Computed values

| crystal | space group | system | theory | HSE06 donor transition level of the dopant below the conduction-band minimum [eV] | E$_A$ − E$_{VBM}$ of the defect (HSE06) [eV] | HSE06 depth of the defect's deepest level from the nearer band edge [eV] |
|---|---|---|---|---|---|---|
| monoclinic Cl4 Hf1 | P2/c | $\mathrm{Nb_{Hf}}$ | the study of a defect in HSE06 (on r²SCAN+rVV10's structures) | 3.11 | 3.89 | 2.09 |
| orthorhombic Br1 Ca2 Nb1 O4 | Pbcm | $\mathrm{F_{O}}$ | the study of a defect in HSE06 (on r²SCAN's structures) | 1.11 | 3.87 | 1.11 |